Pm-3m HoHg(110) on Fm-3m NaCl(100) by r2SCAN+rVV10 => shortest film–substrate distance 2.89 Å, interfacial dipole 1.72 eV
cubic strontium sulfide (100) with a fcc silver(100) overlayer by r2SCAN+rVV10 (remark: this method failed a lab check: work of separation) => work of separation (WoS) 0.757 J/m2
Y$_{3}$Si$_{5}$ on SiGe(001) by r2SCAN with HSE06 band edges => electron injection barrier 0.432 eV, hole injection barrier 0.602 eV
zinc-blende cobalt mononitride by r²SCAN => largest local moment 1.12 μB, magnetization 0.00 T, absolute DOS spin polarization at E$_{F}$ 0.00 %, energy change from FM to the most stable non-FM ordering -37 meV per magnetic atom
rhombohedral barium hexafluorostannate (01$\bar{1}$2)/cubic silicon(100) stack, coincidence cell 3 by r2SCAN+rVV10 with HSE06 band edges => valence band lineup (film measured from the substrate) -6.65 eV, conduction band lineup (film measured from the substrate) -0.0174 eV
Al$_{0.25}$Ga$_{0.75}$N/In$_{0.25}$Ga$_{0.75}$N on GaN(10$\bar{1}$0) by HSE06 + spin-orbit coupling (remark: this method failed a lab check: barrier for holes) => valence band lineup (first layer measured from the second layer) -0.367 eV
gallium nitride with an a-Si$_{0.8}$B$_{0.2}$O$_{1.9}$ overlayer by dielectric-dependent PBE0 (remark: a learned potential made the glass) => theoretical E$_{g}$ of the dielectric 10.1 eV
tetragonal pentamolybdenum trisilicide (110) with a hexagonal tungsten carbide (11$\bar{2}$0) overlayer, coincidence cell 2 by r2SCAN+rVV10 => work of separation (WoS) 4.71 J/m2, shortest film–substrate distance 1.91 Å, work function of the film minus that of the substrate -0.158 eV
tetragonal GaAlTeO$_{6}$ (P4$_{2}$nm) by r²SCAN => bulk modulus B$_{0}$ 221 GPa
Fm-3m KBr(100) on Pbca ZnAs(100) by r2SCAN+rVV10 => work of separation (WoS) 0.190 J/m2, shortest film–substrate distance 3.44 Å, interfacial dipole -0.349 eV
Fm-3m SrO(100) on I-43d Bi4Ge3O12(100) by r2SCAN+rVV10 => work of separation (WoS) 1.21 J/m2, shortest film–substrate distance 1.78 Å, interfacial dipole -2.30 eV
germanium/In$_{0.125}$Al$_{0.25}$Ga$_{0.625}$As on GaAs(110) by HSE06 + spin-orbit coupling (remark: this method failed a lab check: barrier for electrons) => conduction band lineup (second layer measured from the first layer) 0.134 eV
Fm-3m MgO(100) on F-43m TiNiSn(100) by r2SCAN+rVV10 with HSE06 band edges => valence band lineup (film measured from the substrate) -2.76 eV, conduction band lineup (film measured from the substrate) 3.33 eV
monolayer ZrNCl on Zr(0001) by r2SCAN+rVV10 (remark: the sheet didn't stay whole) => unrelaxed W$_{sep}$ 1.30 J/m2, interfacial separation d$_{int}$ 2.48 Å, work function Φ of the contact 4.39 eV, VL shift on addition of the two-dimensional layer 0.00464 eV
In$_{0.125}$Ga$_{0.875}$As/In$_{0.125}$Al$_{0.875}$As$_{0.6875}$P$_{0.3125}$ on In$_{0.125}$Ga$_{0.875}$As(001) by HSE06 + spin-orbit coupling => conduction band lineup (second layer measured from the first layer) 0.268 eV, valence band lineup (first layer measured from the second layer) 0.586 eV, theoretical band gap E$_{g}$ of the first layer 1.05 eV, theoretical band gap E$_{g}$ of the second layer 1.90 eV
cubic SiGe(110) with a spinel magnesium orthogermanate (110) overlayer by r2SCAN+rVV10 => work of separation (WoS) 2.38 J/m2, shortest film–substrate distance 1.67 Å, interfacial dipole -0.846 eV
trigonal lanthanum oxide (01$\bar{1}$1)/monoclinic tantalum oxynitride (100) stack by r2SCAN+rVV10 with HSE06 band edges => valence band lineup (film measured from the substrate) -0.412 eV, conduction band lineup (film measured from the substrate) 1.78 eV
tetragonal tin dioxide (110) covered by monoclinic tantalum trisulfide (10$\bar{2}$), coincidence cell 2 by r2SCAN+rVV10 with HSE06 band edges (remark: this method failed a lab check: a barrier's change between two metals on one substrate) => electron injection barrier -0.0168 eV, hole injection barrier 2.87 eV
LaRuSiF (P4/nmm) by r²SCAN => net magnetization 0.00 μ_B/atom
I4/mmm Pt2Si(101) on Fm-3m CdO(100), fit 2 by r2SCAN+rVV10 with HSE06 band edges (remark: this method failed a lab check: a barrier's change between two metals on one substrate) => electron injection barrier -0.622 eV, hole injection barrier 1.50 eV
GaAs$_{0.5625}$Sb$_{0.4375}$/gallium arsenide on GaAs(001) by HSE06 + spin-orbit coupling => conduction band lineup (second layer measured from the first layer) -0.151 eV, valence band lineup (first layer measured from the second layer) 0.590 eV, theoretical band gap E$_{g}$ of the first layer 0.866 eV, theoretical band gap E$_{g}$ of the second layer 1.30 eV
β-In$_{0.25}$Ga$_{1.75}$O$_{3}$/β-Al$_{1.5}$In$_{0.5}$O$_{3}$ on β-In$_{0.25}$Ga$_{1.75}$O$_{3}$($\bar{2}$01) by a dielectric-dependent hybrid + spin-orbit coupling => conduction band lineup (second layer measured from the first layer) 1.04 eV, theoretical band gap E$_{g}$ of the first layer 4.76 eV, theoretical band gap E$_{g}$ of the second layer 6.06 eV
Pm-3m LuMg(110) on C2/c Pd5B2(100) by r2SCAN+rVV10 => shortest film–substrate distance 2.54 Å
orthorhombic Pt$_{4}$InSn (Amm2) by r²SCAN => formation enthalpy -0.39 eV atom⁻¹
α-B$_{6}$O(0001) covered by fcc platinum(111) by r2SCAN+rVV10 with HSE06 band edges (remark: this method failed a lab check: a barrier's change between two metals on one substrate) => electron injection barrier 0.814 eV, hole injection barrier 1.99 eV
cubic sodium chloride (100)/trigonal CaMg$_{2}$Sb$_{2}$(0001) stack by r2SCAN+rVV10 with HSE06 band edges => valence band lineup (film measured from the substrate) -4.90 eV, conduction band lineup (film measured from the substrate) 0.613 eV
P-62m Pd2Si(10-10) on Fd-3m C(110), fit 2 by r2SCAN+rVV10 with HSE06 band edges (remark: this method failed a lab check: a barrier's change between two metals on one substrate) => electron injection barrier 4.16 eV, hole injection barrier 1.14 eV
tetragonal zinc fluoride (100)/orthorhombic strontium pyroniobate (010) stack by r2SCAN+rVV10 with HSE06 band edges => valence band lineup (film measured from the substrate) -1.81 eV, conduction band lineup (film measured from the substrate) 0.294 eV
olivine-type calcium orthogermanate (101) with a cubic rubidium chloride (100) overlayer by r2SCAN+rVV10 => work of separation (WoS) 0.746 J/m2, shortest film–substrate distance 2.65 Å, interfacial dipole 0.439 eV
monolayer WSe2 on PtTe2 by r2SCAN+rVV10 with HSE06 band edges (remark: this method failed a lab check: a barrier's change between two contacts, against spectra) => electron injection barrier 0.878 eV, hole injection barrier 0.871 eV
tetragonal hafnium oxide (101) with a fcc platinum(111) overlayer by r2SCAN+rVV10 (remark: this method failed a lab check: work of separation) => work of separation (WoS) 1.36 J/m2
Pnnm Pd2B(101) on Fm-3m MgO(100), fit 2 by r2SCAN+rVV10 => shortest film–substrate distance 2.38 Å, interfacial dipole 1.46 eV